Computed values

r²SCAN run on La6CoNiSn2 (I4/mmm) finished: D(E_F) = 0.49 per eV per atom
r²SCAN run on Ca5Au3 (P63/mcm) finished: D(E_F) = 0.60 per eV per atom
r²SCAN run on BaRh2In2 (C2/m) finished: D(E_F) = 0.32 per eV per atom
r²SCAN run on Y2Pt3InSi4 (P-4m2) finished: D(E_F) = 0.26 per eV per atom
r²SCAN run on Tm3Rh3Ga8 (Immm) finished: D(E_F) = 0.50 per eV per atom
r²SCAN run on Ta2Nb4Au3C3 (C2/c) finished: D(E_F) = 0.50 per eV per atom
r²SCAN run on YPt2Zn2 (I4/mmm) finished: D(E_F) = 0.40 per eV per atom
r2SCAN+U run on Sr2CuRuO6 (I4/m) finished: D(E_F) = 0.48 per eV per atom
r2SCAN+rVV10 run on Y2Te (Pnma) finished: D(E_F) = 0.70 per eV per atom
r²SCAN run on LaYMgZn (P4mm) finished: D(E_F) = 0.93 per eV per atom
r2SCAN+rVV10 run on SrCaSn2P2 (P4mm) finished: D(E_F) = 0.25 per eV per atom
r²SCAN run on Zr2Mn17 (Cm) finished: D(E_F) = 0.66 per eV per atom
r²SCAN run on Fe3P (I-4) finished: D(E_F) = 0.49 per eV per atom
r²SCAN run on ordered Sn0.75Ge0.25 (P-4m2) finished: D(E_F) = 0.042 per eV per atom
r²SCAN run on Zr3Fe4Ge4 (Immm) finished: D(E_F) = 0.49 per eV per atom
r²SCAN run on BaCoZn2Ga (P4/mmm) finished: D(E_F) = 0.28 per eV per atom
r²SCAN run on Sc2Pt2Ga3Si (Cm) finished: D(E_F) = 0.24 per eV per atom
r²SCAN run on V6FePd (Pm-3) finished: D(E_F) = 0.69 per eV per atom
r²SCAN run on Y5CoIn2 (Pbam) finished: D(E_F) = 0.52 per eV per atom
r²SCAN run on VWMo2 (Fm-3m) finished: D(E_F) = 0.47 per eV per atom
r²SCAN run on Sc5CoNi4 (P4/mmm) finished: D(E_F) = 0.62 per eV per atom
r²SCAN run on Hf3Ti2Pt3 (P63/mcm) finished: D(E_F) = 0.66 per eV per atom
r²SCAN run on Hf4NSe5 (C2/m) finished: D(E_F) = 0.27 per eV per atom
r2SCAN+rVV10 run on La6SiBi2Te3 (C2/m) finished: D(E_F) = 0.39 per eV per atom
r²SCAN run on Ag4Zn3Al2 (P-1) finished: D(E_F) = 0.21 per eV per atom
r²SCAN run on florenskyite (TiFeP) finished: D(E_F) = 0.58 per eV per atom
r2SCAN+rVV10 run on La4P3F (Cmmm) finished: D(E_F) = 0.39 per eV per atom
r²SCAN run on Mg2Ti (P-3m1) finished: D(E_F) = 0.53 per eV per atom
r²SCAN run on Mg6Ag5Ge (P2/m) finished: D(E_F) = 0.31 per eV per atom
r²SCAN run on Ca3Pt2In2 (Pbcm) finished: D(E_F) = 0.33 per eV per atom
r²SCAN run on BiReO4 (Cmcm) finished: D(E_F) = 0.17 per eV per atom
r²SCAN run on Sc10Ge3Sb3 (P-62m) finished: D(E_F) = 0.71 per eV per atom